## monoclinic PdGa2O5 (C2/c)
r²SCAN results
net spin moment: 0.00 Bohr magnetons per atom

## rhombohedral Y2Fe8Os3Be6 (R-3m)
r²SCAN results
net spin moment: 1.08 Bohr magnetons per atom

## cubic FePd6Au (Fm-3m)
r²SCAN results
net spin moment: 0.67 Bohr magnetons per atom

## Li4O (P4/nmm)
r²SCAN results
net spin moment: 0.00 Bohr magnetons per atom

## monoclinic Hf2CO2 (C2/m)
r2SCAN+rVV10 results
net spin moment: 0.00 Bohr magnetons per atom

## rhombohedral SrYMnFeO6 (R3)
r2SCAN+U results
net spin moment: 0.80 Bohr magnetons per atom

## orthorhombic CaMn2F6 (Pbcn)
r2SCAN+U results
net spin moment: 0.00 Bohr magnetons per atom

## rhombohedral Ti2Ni9Si (R-3m)
r²SCAN results
net spin moment: 0.00 Bohr magnetons per atom